Formula	Symmetry	Theory	Result
PaLiCl₆	C2/m	r2SCAN+rVV10 shifted to the HSE06 gap	long-wavelength refractive index 1.85; high-frequency dielectric constant ε∞ 3.41; refractive index at a wavelength of 589 nm 1.89; optical anisotropy Δn in the long-wavelength limit 0.039; Δn at 589 nm 0.046; Abbe's number 24
CaBi₂O₆Te	R3	r2SCAN shifted to the HSE06 gap	long-wavelength refractive index 2.26; high-frequency dielectric constant ε∞ 5.09; refractive index at a wavelength of 589 nm 2.35; optical anisotropy Δn in the long-wavelength limit 0.117; Δn at 589 nm 0.140; Abbe's number 17
Mo₃Lu₂O₁₂	P4̄2₁m	r2SCAN shifted to the HSE06 gap	long-wavelength refractive index 1.94; high-frequency dielectric constant ε∞ 3.77; refractive index at a wavelength of 589 nm 1.99; optical anisotropy Δn in the long-wavelength limit 0.029; Δn at 589 nm 0.032; Abbe's number 29
Sr₂CN₂BrCl	Cm	r2SCAN shifted to the HSE06 gap	long-wavelength refractive index 1.78; high-frequency dielectric constant ε∞ 3.16; refractive index at a wavelength of 589 nm 1.81; optical anisotropy Δn in the long-wavelength limit 0.239; Δn at 589 nm 0.262; Abbe's number 37
TcLi₅O₆	C2/m	r2SCAN shifted to the HSE06 gap	long-wavelength refractive index 2.47; high-frequency dielectric constant ε∞ 6.12; refractive index at a wavelength of 589 nm 2.78; optical anisotropy Δn in the long-wavelength limit 0.076; Δn at 589 nm 0.126; optical absorption edge at 1 μm⁻¹ (direct transitions only) 2.79 eV
Ca2AlTaO6	P4mm	r2SCAN shifted to the HSE06 gap	long-wavelength refractive index 1.99; high-frequency dielectric constant ε∞ 3.96; refractive index at a wavelength of 589 nm 2.03; optical anisotropy Δn in the long-wavelength limit 0.066; Δn at 589 nm 0.074; Abbe's number 33
Ta₂MgSr₃O₉	P3̄m1	r2SCAN shifted to the HSE06 gap	long-wavelength refractive index 1.98; high-frequency dielectric constant ε∞ 3.91; refractive index at a wavelength of 589 nm 2.02; optical anisotropy Δn in the long-wavelength limit 0.017; Δn at 589 nm 0.019; Abbe's number 37
C12H12CdI2N2	C2/c	r2SCAN+rVV10 shifted to the HSE06 gap	long-wavelength refractive index 1.95; high-frequency dielectric constant ε∞ 3.79; refractive index at a wavelength of 589 nm 2.05; optical anisotropy Δn in the long-wavelength limit 0.017; Δn at 589 nm 0.081; Abbe's number 9.3